A Si-on-C antisite defect complexed with vanadium substituting for Si in 4H-SiC (4H polytype, charge +2, spin 1/2, on the hexagonal site of C and the hexagonal site of Si, about Cs symmetry, nucleus: V with 4 C at 2.14 to 2.39 Å and 6 Si at 2.17 to 2.64 Å, part of the defect and with the most spin) was studied in PBEsol on HSE06 geometries (remark: transition-metal guests' couplings missed their lab check; the orbital term is left out, and may be large), where its isotropic ⁵¹V hyperfine coupling a equals -38.4 MHz and its axial ⁵¹V hyperfine coupling b (A∥ = a + 2b) equals -56.5 MHz.